First-principles data

Q: What does PBEsol give for Sn$_{3}$Au$_{2}$Ag$_{7}$ (space group P3m1)?
A: The DOS near E$_{F}$ (about ±0.4 eV) is 0.311 states/eV per atom.

Q: What does HSE06 give for MoTaV$_{4}$Zr$_{2}$Ge$_{4}$ (space group I4mm)?
A: The DOS near E$_{F}$ (about ±0.4 eV) is 0.327 states/eV per atom.